1. Hf4ZrTiS2Se10 [P1, triclinic]: DFT-LDA (remark: doubtful: it includes the strain energy of another functional's geometry) ΔH_mix relative to Hf2TiSSe5 (Cm) and Hf2ZrSSe5 (Cm) 1.454 meV atom⁻¹
2. Al6As5N [P31m, trigonal]: GGA-PBEsol (remark: doubtful) average electronic part of the relative permittivity 9.801, orientationally averaged refractive index in the long-wavelength limit 3.131
3. Ca5Mg4Y [P4/mmm, tetragonal], (110) facet, 10.9 Å thick film: r²SCAN WF 3.00 eV
4. LaFe [R-3m, rhombohedral], Ca substituting for La, 1 of 14 replaced: HSE density of states within about 0.4 eV of the Fermi energy 0.686 states/eV per atom, spin polarisation in the vicinity of the Fermi level -8.36 %, total spin moment per cell 29.56 μ_B, maximum site-projected spin moment 2.751 μ_B